{"compound": "VTiO₄", "space_group": "#109", "method": "r2SCAN+U", "strength of the strongest infrared line [km/mol per formula unit]": 7353, "strength per volume of all the infrared lines [km/mol per Å³]": 258.96, "share of the strongest infrared line in the strength of all [%]": 47, "highest vibration at Γ, without the longitudinal shift [cm⁻¹]": 819}